Simulation summary

formula & space group & system & theory & remark & result \\
\hline
C1 Se2 & Cmce & - & optB88-vdW & - & mean atomic volume 28.7 Å³/atom \\
Hf1 N6 Sc5 & C2/m & uniaxial [100] strain of -1% & DFT-PBEsol & - & D(E) averaged from about 0.4 eV below to about 0.4 eV above E$_{F}$ 0.121 states/eV per atom; strain energy E$_{s}$ 1.534 meV/atom; uniaxial stress (+ tensile, − compressive) -4.221 GPa \\
Cu1 Ga1 U1 & P6$_{3}$/mmc & - & DFT-PBEsol & - & lattice parameter a 4.577 Å; c-axis lattice parameter 5.526 Å; volumetric mass density 12.30 g/cm3; mean NN distance 2.683 Å \\
Ca1 F6 Ti1 & Fm-3m & +1% equibiaxial strain in (001) & DFT-HSE06 & doubtful & m$_{h}$* (harmonic average over directions) 4.936 mₑ \\